We ran r²SCAN on the Σ67 (972)[-111] symmetric tilt grain boundary in bcc Mo and found that its closest Mo-Mo approach is 2.42 Å.